Computed values

Hf7ScO16 in Fm-3m by r2SCAN0 → E_form -3.65 eV/atom
IrCeAsN in P4/nmm by r²SCAN → mean atomic volume 17.2 Å3/atom